First-principles data

compound	space group	system	theory	remark	initial-state N 1s binding-energy shift from the perfect crystal (one atom 1.9 Å from the defect's centre) [eV]	initial-state N 1s binding-energy shift from the perfect crystal (mean over 2 atoms 2.0 Å from the defect's centre) [eV]	initial-state N 1s binding-energy shift from the perfect crystal (one atom 2.1 Å from the defect's centre) [eV]	initial-state N 1s binding-energy shift from the perfect crystal (one atom 2.5 Å from the defect's centre) [eV]	initial-state N 1s binding-energy shift from the perfect crystal (mean over 2 atoms 3.2 Å from the defect's centre) [eV]	initial-state N 1s binding-energy shift from the perfect crystal (mean over 2 atoms 5.1 Å from the defect's centre) [eV]
beta-Si3N4	P63/m	Pt on Si's site, charge 0	r2SCAN	such values missed their lab check	0.85	-0.10	0.26	1.48	0.24	0.30